Simulation summary

Calculations on the cubic Pt(110)/rhombohedral LaCuO3(11-20) interface, lattice match 2 with r2SCAN+rVV10 yield a work of separation per unit area of 2.44 J m⁻², a shortest nearest-neighbour distance across the interface of 1.96 Å and a work function difference (Pt minus LaCuO3) of -0.515 eV.
With r2SCAN+rVV10, we obtain for the cubic V(100)/tetragonal Ba2SnO4(001) interface (remark: this method failed a lab check: work of separation) a work of separation per unit area of 1.31 J m⁻².